Computed values

According to DFT-r2SCAN, Sn2SbTe4 in Fdd2, orthorhombic has an energy of formation of -0.15 eV/atom.
At the DFT-PBEsol level, CoPt4Ni2Cu in P4mm, tetragonal shows an energy of formation of -0.10 eV/atom.
At the r²SCAN+rVV10 level, Fe3Pt6MnNi2 in C2/m, monoclinic (remark: not the ground state) shows an energy of formation of -0.34 eV/atom.
At the DFT-r2SCAN level, Ag2PbBr4 in C2/m (remark: doubtful: it includes the strain energy of another functional's geometry) shows an energy of formation of -0.78 eV/atom.
According to MS-B86bl, SrNi4Cu8 in I4/mmm (remark: doubtful: it includes the strain energy of another functional's geometry) has an energy of formation of 0.03 eV/atom.
According to TM, Mg4Al3GaS10 in Cm, monoclinic (remark: doubtful: it includes the strain energy of another functional's geometry) has an energy of formation of -1.26 eV/atom.
According to DFT-PBEsol, LaZnSi in P-6m2 has an energy of formation of -0.65 eV/atom.
At the DFT-PBEsol level, Mn3Fe8Si5 in Pm-3m shows an energy of formation of -0.48 eV/atom.
According to DFT-HSE06, Zn3Cd2HgTe6 in Cm, monoclinic has an energy of formation of -0.53 eV/atom.
According to WC, AgInSn in F-43m has an energy of formation of 0.01 eV/atom.
At the PET-OMat-S (machine-learned potential) level, HfTiPdCu in P4mm, tetragonal shows an energy of formation of -0.39 eV/atom.
At the PET-MAD-S 1.6 (machine-learned potential) level, a sheet of Sn2S2SeTe in Pm, monoclinic (1 layer thick) (remark: doubtful: it includes the strain energy of another functional's geometry) shows an energy of formation of -0.33 eV/atom.
At the DFT-HSE06 level, Sc3Mo4 in I4/mmm (remark: doubtful: it includes the strain energy of another functional's geometry) shows an energy of formation of 0.04 eV/atom.
At the mBEEF level, Ba6MgPbO2 in Fm-3m shows an energy of formation of -1.33 eV/atom.
According to DFT-r2SCAN, In8GaSn6 in R-3 (remark: doubtful: it relaxed to a cell whose proportions differ from the given one's by over 8%) has an energy of formation of 0.11 eV/atom.
At the SevenNet-0 (machine-learned potential) level, Pd4Pt2AlIn in I4/mmm shows an energy of formation of -0.54 eV/atom.
At the SG4 level, Nb3WMo2 in Imma (remark: doubtful: it includes the strain energy of another functional's geometry) shows an energy of formation of -0.10 eV/atom.
According to r²SCAN+SOC, Hf5TiNbN7 in R3m (remark: doubtful: it includes the strain energy of another functional's geometry) has an energy of formation of -1.78 eV/atom.
According to BEEF-vdW, Ni2AuCu in P4mm (remark: doubtful: it includes the strain energy of another functional's geometry) has an energy of formation of 0.11 eV/atom.
According to DFT (LDA), a sheet of Na2TcI6 in R-3, rhombohedral (1 layer thick) (remark: doubtful: it includes the strain energy of another functional's geometry) has an energy of formation of -0.78 eV/atom.
According to DFT-PBEsol, Cu3Au5 in Amm2, orthorhombic has an energy of formation of -0.02 eV/atom.
According to DFT-r2SCAN, Mg2In7 in P-31m, trigonal has an energy of formation of -0.04 eV/atom.
At the DFT-HSE06 level, Cu2Ga4P2Se3S in C2, monoclinic shows an energy of formation of -0.60 eV/atom.
At the MS-PBEl level, a sheet of Sb2Te5 in C2/m, monoclinic (1 layer thick) (remark: doubtful: it includes the strain energy of another functional's geometry) shows an energy of formation of -0.01 eV/atom.